Calculated properties

Within HSE06 hybrid DFT, PtSBr2 (P2_1/m, monoclinic) is found to have a theoretical band gap of 2.09 eV.
TiWVC3 (P3m1, trigonal) (under biaxial strain of +1% in the (10-10) plane, other dimensions fixed) was studied in PBEsol+SOC, where its theoretical band gap equals 0.00 eV.
Within HSE06 hybrid DFT, Nb2Ni (Fmmm, orthorhombic) is found to have a theoretical band gap of 0.00 eV.
Within HSE06 hybrid DFT, Ca2AuN (R3m, rhombohedral) (remark: doubtful: the result may have an error that comes from the set-up or the analysis) is found to have a theoretical band gap of 0.96 eV.